formula, symmetry, system, theory, remark, result, expt.
PbSe, Cmcm, under uniaxial strain of +1.2% in the [100] direction, DFT-LDA, without LO-TO splitting, ω_max(Γ) 146 cm⁻¹, -
Mn2FeNi, P4/mmm, -, MACE-MPA-0 (machine-learned potential), -, elastic stiffness constant C44 130.4 GPa; polycrystalline Poisson's ratio ν (Hill average) 0.290; polycrystalline longitudinal sound velocity 5.277 km s⁻¹; S-wave velocity of the polycrystalline material 2.872 km s⁻¹; elastic Debye temperature θD 416.4 K, -
V2STe2, P-6m2, no spin, WC, -, volume 21.2 A^3/atom, -
TaCo2, Fd-3m, -, GGA-PBE, -, density of states N(E) averaged over approximately EF ± 0.2 eV 1.473 states/eV per atom; spin polarization near the Fermi level -9.40 %; max. atomic spin moment ms 0.178 μ_B, -
TiHfCN, P4/mmm, -, MACE-MPA-0 (machine-learned potential), -, bulk modulus 275 GPa, -
ZrSnS3Se, P3m1, -0.75% isotropic strain within the (0001) plane, PET-MAD-S 1.6+D3(BJ) (machine-learned potential), -, volume 23.5 A^3/atom, -
SrSnS2, P21/c, -, r2SCAN+D3(BJ)-ATM, -, formation energy from the elements -1.57 eV/atom, -
NiPtAg6Cu8, Pm, +2.4% isotropic strain within the (010) plane, GGA-PBEsol, -, density of states N(E) averaged over approximately EF ± 0.4 eV 0.407 states/eV per atom; average of the two in-plane principal stresses (tension taken as positive) 5.616 GPa, -
AlP, R-3m, -, GFN1-xTB (tight binding), -, Voigt–Reuss–Hill shear modulus 26.01 GPa; modulus of elasticity (Hill average) 67.52 GPa; elastic stiffness constant C11 83.20 GPa; elastic stiffness constant C12 34.29 GPa; elastic stiffness constant C13 35.83 GPa; elastic stiffness constant C33 135.7 GPa, -
ScCu2InO4, P-3m1, -, HSE06 hybrid DFT, -, calculated minimum vertical band gap 3.089 eV, -
WNbC2, Pmm2, -, GGA-PBEsol, -, volume 10.8 A^3/atom, -
SnSO4, Pnma, P = 9 GPa, rVV10, -, longest O–X distance (X = first-shell neighbor) 1.506 Å; volume change -13.53 %, -
PrAu2Al2, P4/nmm, -0.75% isotropic strain within the (110) plane, GGA-PBEsol, -, max. atomic spin moment ms 2.018 μ_B; average of the two in-plane principal stresses (tension taken as positive) -1.352 GPa, -
Ge2STe, Pm, +2% isotropic strain within the (001) plane, r2SCAN+rVV10, -, calculated band gap 0.00 eV, -
GeSc2S2Te2, I-4m2, -, GGA-PBE, -, formation energy from the elements -0.96 eV/atom, -
CoFe, P21/m, -, revPBE, -, calculated band gap 0.00 eV, "CoFe (phase not stated): band gap 0 eV (metallic, no gap)"